formula  space group  system  method  result
Y5Ge3C  P63/mcm  (10-12) surface, ending in Ge over Y and, on the other side, ending in C over Ge  r²SCAN  mean surface energy 1.03 J/m²; mean tensile surface stress averaged over directions 0.0 N/m
hexagonal TiNb₃S₆ (101̄1)  P6₃22, #182  outermost layer S, subsurface Nb, S, S, Nb, S, S, Nb, S and Ti and, on the other side, outermost layer S, subsurface Nb, S, S, Nb, S and Ti  r²SCAN  mean surface energy 1.51 J/m²; mean tensile surface stress averaged over directions 1.2 N/m
AgCuPSe4  I-4  (001) surface, ending in half a plane of P over 2 Se  r2SCAN+rVV10  mean surface energy 0.45 J/m²; mean tensile surface stress averaged over directions 0.7 N/m
Ca5Pt2  C2/c  (001) surface, ending in half a plane of Ca over Ca and CaPt  r²SCAN  mean surface energy 0.79 J/m²; mean tensile surface stress averaged over directions 1.0 N/m
cubic ordered CdTe₀.₇₅Se₀.₂₅ (100)  P4̄3m, #215  outermost layer half a plane of Cd, subsurface TeSe and, on the other side, outermost layer half a plane of Cd, subsurface 2 Te  r2SCAN+rVV10  mean surface energy 0.46 J/m²; mean tensile surface stress averaged over directions 0.1 N/m
orthorhombic Sr₈Cu₃In₄N₅ (001)  Immm, #71  outermost layer In, subsurface 2 In (out of CuIn₂N) and In and, on the other side, outermost layer CuN (out of CuIn₂N), subsurface 2 Sr  r²SCAN  mean surface energy 0.99 J/m²; mean tensile surface stress averaged over directions 0.2 N/m
tetragonal LaRhAs (001)  I4₁md, #109  outermost layer La, subsurface As and, on the other side, outermost layer Rh, subsurface As  r²SCAN  mean surface energy 1.36 J/m²; mean tensile surface stress averaged over directions 0.5 N/m
B2 VRu (100)  Pm3̄m, #221  outermost layer Ru, subsurface V and, on the other side, outermost layer V, subsurface Ru  r²SCAN  mean surface energy 2.64 J/m²; mean tensile surface stress averaged over directions 2.6 N/m
Tb2CoGa8  P4/mmm  (001) surface, ending in TbGa over 2 Ga and, on the other side, ending in 2 Ga over TbGa  r²SCAN  mean surface energy 1.03 J/m²; mean tensile surface stress averaged over directions 2.0 N/m
cubic Hf₃InB (110)  Pm3̄m, #221  outermost layer HfInB, subsurface 2 Hf and, on the other side, outermost layer 2 Hf, subsurface HfInB  r²SCAN  mean surface energy 2.44 J/m²; mean tensile surface stress averaged over directions 1.4 N/m
Ba2Al6O11  Pnnm  (001) surface, ending in AlO2 (out of AlO4) over Ba4Al2O6 and, on the other side, ending in 2 O (out of AlO4) over 2 Al  r²SCAN  mean surface energy 1.61 J/m²; filled surface states above valence top 0.86 eV; empty surface states below conduction bottom 1.21 eV; mean tensile surface stress averaged over directions 0.7 N/m
orthorhombic Y₄RhPd₃ (011)  Pmm2, #25  outermost layer Y, subsurface Pd and Rh and, on the other side, outermost layer Y, subsurface Pd, Pd, Y and Y  r²SCAN  mean surface energy 1.43 J/m²; mean tensile surface stress averaged over directions 0.3 N/m
hexagonal TiTa₂AlC₂ (0001)  P6₃/mmc, #194  outermost layer Al, subsurface Ta and, on the other side, outermost layer Ta, subsurface C  r²SCAN  mean surface energy 2.62 J/m²; mean tensile surface stress averaged over directions 1.2 N/m
V5Te8  C2/m  (20-1) surface, ending in V over Te and, on the other side, ending in Te over 2 Te, Te and V  r2SCAN+rVV10  mean surface energy 0.64 J/m²; mean tensile surface stress averaged over directions 0.5 N/m
hexagonal Zr₅FeSb₃ (101̄1)  P6₃/mcm, #193  outermost layer Sb, subsurface Zr and, on the other side, outermost layer ZrFe, subsurface Zr  r²SCAN  mean surface energy 1.51 J/m²; mean tensile surface stress averaged over directions 1.7 N/m
orthorhombic SrPd₂Al₅ (011)  Immm, #71  outermost layer Sr, subsurface Al and, on the other side, outermost layer Al, subsurface Pd  r²SCAN  mean surface energy 1.31 J/m²; mean tensile surface stress averaged over directions 0.6 N/m